Simulation summary

We ran PET-OMat-S (machine-learned potential) on monoclinic Fe2Co3Ge (C2/m) and found that its formation enthalpy is -0.06 eV atom⁻¹.
Experimentally, CrN (Fm-3m) has a formation enthalpy of -123.01 kJ/mol (298 K). We ran DFT (LDA) on tetragonal chromium mononitride (I4/mmm) (remark: doubtful: it includes the strain energy of another functional's geometry) and found that its formation enthalpy is -0.66 eV atom⁻¹.
When AuSbO2 (P63/mmc) is calculated with LAK (remark: doubtful: it includes the strain energy of another functional's geometry), the formation enthalpy is -0.74 eV atom⁻¹.
When cubic NbPt (Pm-3m) is calculated with DFT-PBEsol, the formation enthalpy is -0.28 eV atom⁻¹.
We ran RPA@PBEsol on MnAuPd (I4mm) (remark: not the ground state; doubtful: it includes the strain energy of another functional's geometry) and found that its formation enthalpy is -0.30 eV atom⁻¹.
We ran DFT-HSE06 on rhombohedral Co3Sn2AgIn2 (R3m) (remark: doubtful: the cell isn't fully relaxed) and found that its formation enthalpy is 0.12 eV atom⁻¹.
We ran mBEEF on In2Ga2PSb3 (R3m) (remark: doubtful: it includes the strain energy of another functional's geometry) and found that its formation enthalpy is -0.17 eV atom⁻¹.
We ran SCAN+rVV10 on trigonal TlNiGaF6 (P312) and found that its formation enthalpy is -2.51 eV atom⁻¹.
When HfZrSeS5 (Pm) is calculated with rev-vdW-DF2, the formation enthalpy is -1.35 eV atom⁻¹.
When rhombohedral Ti2BiAs (R-3m) is calculated with DFT-PBEsol, the formation enthalpy is -0.55 eV atom⁻¹.
We ran PET-OMat-S (machine-learned potential) on hexagonal Hf2N2Se (P6_3/mmc) and found that its formation enthalpy is -1.73 eV atom⁻¹.
We ran DFT (LDA) on rhombohedral SrPdSb2O6 (R3) and found that its formation enthalpy is -1.63 eV atom⁻¹.
When rhombohedral Pb2SBr2 (R-3m) is calculated with rev-vdW-DF2, the formation enthalpy is -0.94 eV atom⁻¹.
We ran DFT (LDA) on rhombohedral ordered WSe1.5Te0.5 (R3m) (remark: doubtful: it includes the strain energy of another functional's geometry) and found that its formation enthalpy is -0.34 eV atom⁻¹.
When La2Y2Ge2O (I4/mmm) is calculated with DFT-HSE06, the formation enthalpy is -1.54 eV atom⁻¹.
We ran DFT-r2SCAN on rhombohedral Mn2HgC (R-3m) and found that its formation enthalpy is -0.02 eV atom⁻¹.
We ran MACE-MPA-0 (machine-learned potential) on rhombohedral PtNi2Si4 (R-3m) and found that its formation enthalpy is -0.49 eV atom⁻¹.
When trigonal RbRaF6 (P3) is calculated with DFT-HSE06 (remark: doubtful: it includes the strain energy of another functional's geometry), the formation enthalpy is -1.91 eV atom⁻¹.
We ran PBEsol+D3(BJ) on trigonal KTlHg2Sb2 (P-3m1) (remark: doubtful: it includes the strain energy of another functional's geometry) and found that its formation enthalpy is -0.12 eV atom⁻¹.
When MnBi2O6 (P-31m) is calculated with WC (remark: doubtful: it includes the strain energy of another functional's geometry), the formation enthalpy is -1.02 eV atom⁻¹.
We ran DFT-r2SCAN on Mg3RuPd2Ge3 (P-62m) and found that its formation enthalpy is -0.45 eV atom⁻¹.
We ran DFT-r2SCAN on orthorhombic MnCuSn (Pnma) and found that its formation enthalpy is 0.07 eV atom⁻¹.
We ran PET-OMAD-S (machine-learned potential) on tetragonal MgZr2ScRu2 (I4/mmm) and found that its formation enthalpy is -0.41 eV atom⁻¹.
We ran MACE-MPA-0 (machine-learned potential) on monoclinic Ba4ZnAg2Al (C2) and found that its formation enthalpy is -0.20 eV atom⁻¹.